Computed values

| Crystal | Symmetry | System | Functional | Result |
|---|---|---|---|---|
| Ga2CS | P3m1 | cadmium incorporated on the gallium sublattice (Cd_Ga) (3-fold site), ε_biaxial = +2%, strain plane (0001) in the ordered-cell basis, Cd doping level 25% | PBE | cell length a 3.607 Å; lattice parameter c 6.430 Å; mean dopant–neighbour distance over the 3 closest atoms 2.189 Å; volume change per atom 3.889 % |
| SnSSe | P3m1 | chlorine incorporated on the sulfur sublattice (Cl_S) (site 2 of 3), substituted fraction x = 1/12 | PBE+D3(BJ) | cell length a 3.766 Å; lattice parameter c 17.89 Å; mean dopant–neighbour distance over the 3 closest atoms 2.786 Å; volume change per atom 0.708 % |
| hexagonal Pd2Ge | - | - | PBEsol | DOS within ~0.4 eV of E_F 0.238 states/eV per atom |
| MnNiAlSi | F-43m | (110) surface, d_slab = 4.0 Å | LDA | work function 4.63 eV |
| delafossite CuRhO2 | - | manganese incorporated on the rhodium sublattice (Mn_Rh), substituted fraction x = 1/7 | LDA+U | theoretical energy gap between occupied and unoccupied states 0.000 eV |
| InScO3 | P6_3/mmc | (10-10) surface, d_slab = 6.0 Å | LDA | ionization potential (IP) 6.44 eV |
| ordered In0.5Ga0.5P0.5As0.5 | Pmn2_1 | (100) surface, d_slab = 6.2 Å | PBE | surface energy 0.60 J m-2 |
| Mn2GaB | Pmn2_1 | (010) surface, d_slab = 6.5 Å | PBEsol | surface energy 1.74 J m-2 |
| ordered GaSb0.5As0.5 | P-4m2 | neutral vacant gallium site (Va_Ga) (next to 4 As), 24-site supercell | LDA | average nearest-neighbor outward relaxation at the defect site -0.203 Å; maximum displacement of a host atom from its unrelaxed position 0.243 Å |
| InAlO3 | R32 | - | HSE06@PBE | theoretical largest eigenvalue gap in the neighborhood of the Fermi level 4.370 eV; theoretical energy gap between occupied and unoccupied states 4.370 eV |
| HfMoSi2C4 | P3m1 | neutral Si vacancy (site 1 of 2), 32-atom cell | PBE | DOS within ~0.4 eV of E_F 0.371 states/eV per atom |
| MoRu | P-6m2 | at a (0001) biaxial strain of +1.6% | PBEsol | cell length a 2.783 Å; lattice parameter c 4.358 Å |